Task: estimate the HSE06 with spin–orbit coupling result for rhombohedral Bi2ZnPdO6 in R3.
Answer: Seebeck coefficient S (undoped, DOS scattering, 900 K) -968 uV/K

Q: What does HSE06 with spin–orbit coupling give for tetragonal AgIn2AsTe2 in I-4m2?
A: The Seebeck coefficient S (undoped, DOS scattering, 300 K) is -577 uV/K, the Seebeck coefficient S (undoped, DOS scattering, 600 K) is -285 uV/K and the Seebeck coefficient S (undoped, DOS scattering, 900 K) is -187 uV/K.